According to harmonic transition-state theory on rev-vdW-DF2, the elementary step BBB* + * → B2* + B* on Al₃Ti(110) with Al termination (remark: this method missed its lab check on barriers; the surface itself rearranges; the saddle has no imaginary mode on a rigid slab) has a log10 of the forward rate constant in s⁻¹ (200 °C) of -0.4, a log10 of the forward rate constant in s⁻¹ (300 °C) of 1.9, a log10 of the forward rate constant in s⁻¹ (400 °C) of 3.6 and a log10 of the backward rate constant in s⁻¹ (300 °C, per site at unit coverages) of 8.1.
At the optB88-vdW//rev-vdW-DF2 level, SiH(ads) → H(ads) + Si(ads) on δ-Ni₂Si(100) (Ni-terminated, cell axes b < a < c) (remark: the same calculation in rev-vdW-DF2 missed its lab check) shows an activation barrier from the adsorbed reactant of 0.29 eV.
At the LDA level, tetragonal HfO₂ (P42/nmc) with Zr on 75% of cation sites in a layer-by-layer filling of adjacent cation planes normal to the polar phase's b axis (variable-cell relaxation to zero stress, Zr₂₄Hf₈O₆₄ supercell) (remark: not checked against measurements) shows a mean optical permittivity of 5.50.
At the HSE06-D3//r²SCAN+rVV10 level, atomic F adsorbed on aminated monoclinic HfO2(001), with 3.8 bridging NH2 and 3.8 bridging OH per nm² (coverage 0.95 per nm²) (remark: not checked against measurements; the surface is metastable, as it has a lower form; a bond of the surface opens) shows an adsorption energy (negative if bound) of -2.90 eV and an adsorption energy (against half a free F2 molecule) of -2.13 eV.